Calculated properties

| Formula | Space group | System | Theory | Remark | Result |
|---|---|---|---|---|---|
| TiSi | No. 62 | interstitial hydrogen (H_i) diffusion | RPBE on rescaled r²SCAN geometries | not checked against measurements | migration barrier for diffusion in three dimensions (without zero-point energy) 0.79 eV; migration barrier for diffusion in three dimensions (with zero-point energy from r2SCAN) 0.81 eV |
| AlRh | No. 221 | shear displacement of 1/2[1-11] across the (110) slip plane, 3% compressive strain normal to the plane, including the work done against the constant normal stress | RPBE on r²SCAN geometries | not checked against measurements; the energy rises all the way to the end | unstable stacking fault energy (relaxed only along the normal) 1503 mJ/m² |
| Cl/Si(001)-(2×1) (fully covered apart from the reacting sites) | - | band of the Se-H stretch of SeH bonded to Si (one mode per cell) at the reacting site after the step H2Se(g) → SeH* + H* (at the two atoms of one dimer (bare Si and bare Si)), lateral cell size 2.4 nm² | DFT (PBEsol) | the product may have lower forms | harmonic wavenumber 2265 cm-1 |
| isolated slab with 5 metal-atom layers built from bulk ferroelectric Pca21 ZrO2 in the (111) orientation | - | polar axis [001], H2O-covered surfaces (6 H2O/46 Å² each) | r²SCAN+rVV10 | this method missed its lab check; includes the effect of the field from its faces' net charge | energy change from the bare film (per H2O taken up, negative if favorable) -1.089 eV |
| Mg/Ti co-substituted AlN in the layered hexagonal phase, kept flat, with cation-site fractions of 16.7% and 16.7%, respectively | - | σ = 0, single SQS configuration, Al32Mg8Ti8N48 | DFT-LDA | not checked against measurements | lattice constant a 3.348 Å; lattice constant c 4.142 Å |
| a shorted capacitor of tetragonal (P4mm) KNbO3 (001) between TiN(001) electrodes | - | 17 cation planes thick, ending in NbO2, rock-salt TiN strained to fit the film, abrupt single-domain model, at the interface that the polarization points toward | r²SCAN+rVV10 | not checked against measurements; the electrode is strained by up to 6.0% | distance from the film's outermost cations to the electrode's first plane 2.16 Å; buckling of the electrode's first plane 0.20 Å; Bader charge of the nearer half of the electrode 2.07 e/nm²; mean Bader charge of the film's outermost O -1.28 e; greatest height of the film's O beyond its outermost cations 0.03 Å |
| interstitial S atom at the asymmetric Σ75 interface joining (3 -4 0) and (2 -11 10) faces of fcc Cu grains, 52.2° misorientation | - | site 9 of 62, sorted from most to least stable with an ML potential, 1.04 solute atoms nm⁻² | RPBE | not checked against measurements; the solute changed the boundary's structure | segregation energy from its most stable site in bulk Cu (negative if bound) -0.67 eV |
| AlPd | No. 198 | - | HSE06 hybrid DFT | not checked against measurements | product ρλ of resistivity and mean free path (constant mean free path) 18.2 ×10⁻¹⁶ Ω m² |